{"formula": "orthorhombic W4IrPt3", "sg": "Fmm2, #42", "case": "uniaxial strain ε = -0.8% along [010]", "xc": "PBEsol", "volume [Å³/atom]": 15}
{"formula": "hexagonal KZrCl3", "sg": "P63/mmc, #194", "xc": "r²SCAN+SOC", "remark": "doubtful", "density of states within about 0.2 eV of the Fermi level [states/eV per atom]": 0.396}
{"formula": "Zr2Co6B", "sg": "Fm-3m", "xc": "N12", "volume [Å³/atom]": 12}
{"formula": "monoclinic Mg2MnIBr5", "sg": "Cm, #8", "case": "AFM stacking of FM (010) layers", "xc": "MS0", "largest spin moment on one atom [μB]": 4.528}
{"formula": "tetragonal CaNi2Sb2O4Se2", "sg": "I4/mmm, #139", "case": "uniaxial strain ε = -2.4% along [110]", "xc": "r²SCAN+rVV10", "density of states within about 0.4 eV of the Fermi level [states/eV per atom]": 0.476, "energy relative to the unstrained cell [meV/atom]": 5.563, "uniaxial stress, positive in tension [GPa]": -4.301}
{"formula": "trigonal V6Pb2O", "sg": "P-3m1, #164", "xc": "PET-MAD-S 1.6 (machine-learned potential)", "bulk modulus [GPa]": 133}
{"formula": "PbMoF6", "sg": "P312", "case": "+1.5% uniaxial strain along [0001]", "xc": "r2SCAN", "net moment [μB/atom]": 0.2}
{"formula": "monoclinic Nb2Te9", "sg": "C2/c, #15", "xc": "rev-vdW-DF2", "energy of formation [eV/atom]": -0.3}
{"formula": "trigonal BaFeRhO6", "sg": "P312, #149", "case": "pressurized to 3 GPa", "xc": "BLYP", "remark": "doubtful", "volume [Å³/atom]": 14}
{"formula": "monoclinic copper monosulfide", "sg": "P21/c, #14", "case": "in the AuS lattice", "xc": "PBEsol", "density of states within about 0.4 eV of the Fermi level [states/eV per atom]": 0.488}
{"formula": "orthorhombic Ag2ScSbSe4", "sg": "Cmme, #67", "xc": "r2SCAN", "density of states within about 0.4 eV of the Fermi level [states/eV per atom]": 0.130}
{"formula": "Hf2FeIr2CoGa2", "sg": "P-4m2", "xc": "HSE06", "bulk modulus [GPa]": 201}